First-principles data

Y2PtAg (space group P4/mmm), neutral Y-on-Pt antisite, 32-atom cell
functional: r2SCAN+SOC
mean density of states in a window of roughly ±0.4 eV centred on E_F: 0.653 states/eV per atom